We ran HISS on an O vacancy near the interface of amorphous HfO2 on monolayer MoS2 (4.2 Å into the amorphous HfO2 from interface 1, at a site bonded to 3 Hf) (remark: one site in one model; one charge is only metastable; the same calculation in HSE06 missed its lab check) and found that its transition level above valence band of monolayer MoS2 (+1/0) is 2.91 eV.